First-principles data

| Crystal | Space group | System | Method | Result |
|---|---|---|---|---|
| Mn6Bi2P | P-62m | no spin | r2SCAN meta-GGA | electronic density of states near the Fermi level (within about 0.2 eV) 2.229 states/eV per atom; E − E$_{FM}$ (FM-initialized reference) 1398 meV per Mn atom |
| Nb2Ni2Zn3 | C2/m | - | DFT (PBEsol) | cell volume per atom 13.8 Å³/atom |
| RuIrNi$_{2}$Cu$_{8}$ | #139 | - | r2SCAN meta-GGA | C$_{33}$ 219.3 GPa; C$_{44}$ 110.0 GPa; VRH Poisson's ratio 0.351; longitudinal wave speed c$_{L}$ in a polycrystal 5.145 km s⁻¹; speed of sound (shear waves, polycrystal) 2.465 km s⁻¹; Debye temperature from elastic constants 362.8 K |
| Ni$_{2}$MnGa | #139 | under 15 GPa | TPSS | cell volume per atom 11.0 Å³/atom |